Computed values

We ran r2SCAN meta-GGA on Ag1 Mg1 Sn2 in P4/mmm and found that its volume is 23 Å3/atom.
We ran MACE-MPA-0 (machine-learned potential) on Al1 Gd1 Pd1 Zn2 in Imm2 and found that its volume is 19 Å3/atom.
We ran WC on PdAuNiSn in P3m1 and found that its volume is 18 Å3/atom.
When Ba1 Pb1 Te2 in R-3m is calculated with DFT (PBEsol), the lowest optical phonon frequency at Γ (imaginary shown as negative) is 49.14 cm⁻¹, the ε_∞ (isotropic average) is 10.43 and the static refractive index n(0) averaged over directions is 3.229.
When F6 Mn1 Ti1 in R-3 (on the lattice of MnNiF6) is calculated with DFT (PBEsol), the net magnetization is 0.6 μB per atom.
When Al5 As3 Sb2 in Imm2 (+2% biaxial strain in the (001) plane) is calculated with PET-MAD-S 1.6 (machine-learned potential), the average κ_L at 300 K is 30.70 W m⁻¹ K⁻¹ and the direction-averaged lattice contribution to the thermal conductivity at 300 K with every element isotopically pure is 31.17 W m⁻¹ K⁻¹.
We ran TPSS on H6 Ir1 Rb1 Sr1 in F-43m and found that its computed minimum vertical band gap is 3.424 eV.
We ran r2SCAN meta-GGA on Cs3Rb3Au2Br4 in C2/m and found that its direction-averaged hole mass m_h (harmonic mean) is 1.827 m_e, its highest Gamma-point phonon wavenumber of the calculated cell is 87.43 cm⁻¹ and its alloy formation enthalpy from the Immm parent compounds Rb3AuBr2 and Cs3AuBr2 is 4.691 meV per atom.